Simulation summary

Se2 Sn3 Te1 [P-3m1] by SevenNet-0 (machine-learned potential) -> lowest zone-centre optic mode frequency (negative when imaginary) -43.84 cm^-1
Ge5 Hf1 N8 [Pm] by PET-OMat-S (machine-learned potential) -> lowest zone-centre optic mode frequency (negative when imaginary) 61.34 cm^-1
C1 N1 V2 [P4/mmm], biaxially strained by -1.6% in the (110) plane by PET-OMat-S (machine-learned potential) -> lowest zone-centre optic mode frequency (negative when imaginary) 57.45 cm^-1
Ir2 Ni1 Pd1 Si4 [Pm] by SevenNet-0 (machine-learned potential) (remark: doubtful: it relaxed to a cell whose proportions differ from the given one's by over 8%) -> lowest zone-centre optic mode frequency (negative when imaginary) 75.12 cm^-1